Calculated properties

- low quartz (SiO2), C_Si-V_O associate, overall spin moment 1 μB when the defect charge is +1, 0 μB when it is 0, metastable arrangement when it is +1: DD-r2SCAN (remark: one charge is never the lowest (negative U)) generalized coordinate change ΔQ, charge states +1/0 11.65 amu^½ Å, maximum ionic displacement between the +1 and 0 charge states 0.98 Å